Computed values

NiPdCu2In2 (space group P-6m2, hexagonal) was studied in PET-OMat-S (machine-learned potential), where its elastic stiffness constant C11 equals 22.57 GPa, its elastic stiffness constant C12 equals 277.7 GPa, its elastic stiffness constant C13 equals 54.11 GPa, its elastic stiffness constant C33 equals 229.8 GPa and its elastic stiffness constant C44 equals 6.91 GPa.